molybdenum (110) surface with an ordered (2×1) oxygen adlayer in three-fold hollows at half-monolayer coverage, reaction [C6H5N]H* + Hf(NMe2)4 → [C6H5N]Hf(NMe2)3* + HNMe2 (Hf(NMe2)4 = tetrakis(dimethylamido)hafnium) at a full inhibitor layer of aniline (bound by aniline → C6H6N* + ½ H2; 3.9 per nm²), less one molecule per cell,, 1.82 nm² supercell, gas pressure 10 Pa
functional: transition-state theory on r²SCAN+rVV10
remark: not checked against measurements; from a constrained structure, not a true saddle; with estimated vibrations
log10 of the site-normalised net rate (s⁻¹) at 150 °C, parallel reactions not considered: -16.5
log10 of the site-normalised net rate (s⁻¹) at 250 °C, parallel reactions not considered: -14.8
log10 of the site-normalised net rate (s⁻¹) at 350 °C, parallel reactions not considered: -13.6

clean Ru(0001), reaction Ru(tmm)(CO)3 → Ru(tmm)(CO)2* + CO* (Ru(tmm)(CO)3 = tricarbonyl(trimethylenemethane)ruthenium) at a full inhibitor layer of (tert-butyl)(dimethylamino)dimethylsilane (bound by SiMe2(tBu)(NMe2) → SiC8H20N* + ½ H2; 1.9 per nm²), less one molecule per cell,, simulation cell cross-section 1.57 nm²
functional: r²SCAN+rVV10
remark: not checked against measurements
E(adsorbed products) − E(separated reactants): -4.01 eV

TiN(111), with a full layer of O in the places of the next N, and H on one O in three, carrying the product of O-H* + Ru(dmbd)(CO)3 → O-Ru(CO)3(dmbd·H)*, reaction Ru(CO)3(dmbd·H)* + H2 → Ru(CO)2(dmbd·H)(H2)* + CO, simulation cell cross-section 0.93 nm²
functional: r²SCAN+rVV10
Ru–H separation at the saddle point for the bond that forms: 2.00 angstrom
d_TS(Ru–C) of the bond cleaved in the reaction: 2.90 angstrom
lower bound on ν_imag of the transition state: 97 cm^-1
ΔZPE‡ relative to the separated reactants: 0.14 eV

amorphous Si3N4 with 4.3 NH2 and 4.3 NH per nm², carrying the product of Mo(MeCp)(CO)2(NO) → Mo(MeCp)(CO)(NO)* + CO, H2 adsorbed, simulation cell cross-section 1.16 nm²
functional: r²SCAN+rVV10
remark: not checked against measurements; one patch of a glass that a learned potential made; the reference surface relaxed to a lower form; the slab has a lower form
energy of molecular adsorption, with negative values meaning bound: -0.09 eV

amorphous HfO2 with 6.7 OH/nm², Hf(NO3)4 adsorbed on a full inhibitor layer of (dimethylamino)trimethylsilane (bound by SiMe3(NMe2) + H* → SiC3H9* + C2H7N; 2.5 per nm²), less one molecule per cell,, simulation cell cross-section 1.19 nm²
functional: transition-state theory on ωB97M-V//r²SCAN+rVV10
remark: not checked against measurements; one patch of a glass that a learned potential made; with estimated vibrations
activation energy for molecular desorption from the Arrhenius equation at 250 °C: 2.36 eV
log10 k_des (k_des in s⁻¹) for desorption of the intact molecule at 150 °C: -6.6
log10 k_des (k_des in s⁻¹) for desorption of the intact molecule at 250 °C: -1.2
log10 k_des (k_des in s⁻¹) for desorption of the intact molecule at 350 °C: 2.4

bare c-TaN(100) (distorted), (cyclopentadienyl)tris(dimethylamido)hafnium adsorbed, simulation cell cross-section 1.54 nm²
functional: RPBE//r²SCAN+rVV10
remark: not checked against measurements; a structure isn't fully relaxed; includes a rearrangement of the surface; its electronic state is in doubt; the ideal slab's distortion is peculiar to this cell
energy of molecular adsorption, with negative values meaning bound: 0.36 eV

W(110), with half a layer of O in threefold hollows (2×1), reaction [C6H6N]* + Hf(NMe2)4 → NMe2* + [C6H6N]Hf(NMe2)3 (Hf(NMe2)4 = tetrakis(dimethylamido)hafnium) at a full inhibitor layer of aniline (bound by aniline → C6H6N* + ½ H2; 3.5 per nm²), less one molecule per cell,, 1.70 nm² cell, gas at 10 Pa
functional: transition-state theory on r²SCAN+rVV10
remark: not checked against measurements; from a constrained structure, not a true saddle; the separated products may be too high; with estimated vibrations
log10 of the site-normalised net rate (s⁻¹) at 150 °C, parallel reactions not considered: -18.7
log10 of the site-normalised net rate (s⁻¹) at 250 °C, parallel reactions not considered: -16.5
log10 of the site-normalised net rate (s⁻¹) at 350 °C, parallel reactions not considered: -15.0

bare Cu(111), reaction [C6H6N]* + Si2Cl6 → Cl* + [C6H6N]Si(SiCl3)Cl2 at a full inhibitor layer of aniline (bound by aniline → C6H6N* + ½ H2; 5.4 per nm²), less one molecule per cell,, 1.48 nm² cell
functional: optB88-vdW//r²SCAN+rVV10
remark: not checked against measurements
E(adsorbed products) − E(separated reactants): -1.54 eV